{"formula": "the reaction Al(CH3)* + H* → Al* + CH4* on Ru(0001)", "xc": "harmonic transition-state theory on r2SCAN+rVV10//rev-vdW-DF2", "remark": "the same calculation in rev-vdW-DF2 missed its lab check on barriers", "log10 of the forward rate coefficient in s⁻¹ per surface site at 200 °C, for unit coverages of the reactants": -6.8, "log10 of the forward rate coefficient in s⁻¹ per surface site at 300 °C, for unit coverages of the reactants": -3.4, "log10 of the forward rate coefficient in s⁻¹ per surface site at 400 °C, for unit coverages of the reactants": -1.0, "log10 of the reverse rate coefficient in s⁻¹ per surface site at 300 °C, for unit coverages of the reacting species": 3.0}